{"formula": "orthorhombic Ag3Sn(100) deposited on monoclinic BaBiO3(001)", "xc": "r2SCAN+rVV10", "remark": "this method failed a lab check: work of separation", "W_sep [J/m^2]": 0.76}
{"formula": "cubic CuCl(110) deposited on tetragonal Ga2AsP(100) [zincblende (110)], coincidence cell 3", "xc": "r2SCAN+rVV10", "W_sep [J/m^2]": 0.82, "closest atomic contact across the interface [Å]": 2.17, "interface dipole energy [eV]": 0.24}
{"formula": "perovskite LaRhO3(001) deposited on cubic PbTe(110)", "xc": "r2SCAN+rVV10", "W_sep [J/m^2]": 0.89, "minimum distance across the interface d_min [Å]": 2.34, "interface dipole potential [eV]": -0.51}
{"formula": "Sn(100)/TiO2-terminated BaTiO3(001)", "xc": "r2SCAN+rVV10", "remark": "this method failed a lab check: a work of adhesion's change between two substrates", "W_sep [J/m^2]": 0.70, "effective work of adhesion min(W_sep, 2γ_metal) [J/m^2]": 0.70, "Young's contact angle [degrees]": 79}
{"formula": "orthorhombic AlGaN2(010) [wurtzite (10-10)] deposited on tetragonal ZnP2(001)", "xc": "r2SCAN+rVV10", "W_sep [J/m^2]": 1.72, "minimum distance across the interface d_min [Å]": 1.97, "interface dipole potential [eV]": 0.16}
{"formula": "orthorhombic ThSe2(101) deposited on trigonal Te(10-10)", "xc": "r2SCAN+rVV10", "W_sep [J/m^2]": 0.33, "minimum distance across the interface d_min [Å]": 3.15, "interface dipole potential [eV]": 0.51}
{"formula": "Pm-3m ScPt3(111) on P42/mnm MnF2(101)", "xc": "r2SCAN+rVV10", "remark": "this method failed a lab check: work of separation", "W_sep [J/m^2]": 1.46}
{"formula": "Pb(111)/Pb-terminated PbTiO3(100)", "xc": "r2SCAN+rVV10", "remark": "this method failed a lab check: a work of adhesion's change between two substrates", "W_sep [J/m^2]": 0.43, "effective work of adhesion min(W_sep, 2γ_metal) [J/m^2]": 0.43, "Young's contact angle [degrees]": 94}
{"formula": "hexagonal Hf2S(0001) deposited on monoclinic MoO2(100)", "xc": "r2SCAN+rVV10", "W_sep [J/m^2]": 3.89, "minimum distance across the interface d_min [Å]": 2.07, "contact potential difference [eV]": 0.31}
{"formula": "tetragonal AgInSe2(110) deposited on tetragonal Ba2CaWO6(112)", "xc": "r2SCAN+rVV10", "W_sep [J/m^2]": 0.75, "minimum distance across the interface d_min [Å]": 2.08, "interface dipole potential [eV]": 1.36}
{"formula": "cubic Mo3Si(100) deposited on rhombohedral AlF3(01-12)", "xc": "r2SCAN+rVV10", "remark": "this method failed a lab check: work of separation", "W_sep [J/m^2]": 0.66}
{"formula": "I41/amd MoB(001) on P63/mmc Pr(0001)", "xc": "r2SCAN+rVV10", "W_sep [J/m^2]": 3.31, "minimum distance across the interface d_min [Å]": 2.54, "contact potential difference [eV]": 1.34}
{"formula": "rhombohedral KLaS2(10-14) deposited on monoclinic As2Te3(001)", "xc": "r2SCAN+rVV10", "W_sep [J/m^2]": 0.34, "minimum distance across the interface d_min [Å]": 2.37, "interface dipole potential [eV]": -0.71}
{"formula": "P4/mmm FeNi(100) on R3m GeTe(11-20)", "xc": "r2SCAN+rVV10", "remark": "this method failed a lab check: work of separation", "W_sep [J/m^2]": 2.81}
{"formula": "double perovskite Ca3WO6(10-1) deposited on hexagonal Si3N4(10-10)", "xc": "r2SCAN+rVV10", "W_sep [J/m^2]": 2.87, "minimum distance across the interface d_min [Å]": 1.65, "interface dipole potential [eV]": -2.58}
{"formula": "CaFe2O4-type SrIn2O4(001) deposited on rhombohedral Th3N4(0001)", "xc": "r2SCAN+rVV10", "W_sep [J/m^2]": 1.34, "minimum distance across the interface d_min [Å]": 2.24, "interface dipole potential [eV]": -0.98}